Computed values

We ran r²SCAN on Rh solute at the Σ5(310)[001] STGB in bcc Mo (solute in its most stable interstitial site, area per solute 0.78 nm²) (remark: this method missed its lab check) and found that its solute segregation energy, referenced to a substitutional site in bulk Mo (negative values favour segregation) is 0.56 eV.